Nd3NiAu5 (space group #148) was studied in DFT (PBE), where its volume equals 22 Å³/atom.
Within SevenNet-0 (machine-learned potential), Cu2AgF4 (space group #65) is found to have a volume of 14 Å³/atom.